First-principles data

Q: What does HSE06 on r²SCAN geometries give for a Ga atom (bonded to 5 O; to 4 O without the defect; 3.96 Å from the defect) at an O vacancy holding two H (charge 0; as two H on metals; the missing O was bonded to 1 In, 1 Ga and 1 Zn; nearest metals Ga at 1.7 Å, Zn at 2.0 Å, In at 2.6 Å, Zn at 3.0 Å and In at 3.6 Å) in low-density a-InGaZnO$_4$ (ρ = 5.24 g/cm³) (remark: such values missed their lab check; a learned potential made the glass; includes a lasting rearrangement of the glass; the sign means little, as η is near 1)?
A: The quadrupole coupling C_Q of ⁷¹Ga is -23.8 MHz.